Computed values

Crystal; Case; Functional; Remark; Distance from the vacant site to Mg (the 6 nearest Mg) [Å]
MgO; vacancy on the O sublattice, charge state +2; DFT-HSE06; "a lower structure may have been missed; this charge state may not be the stable one"; 2.27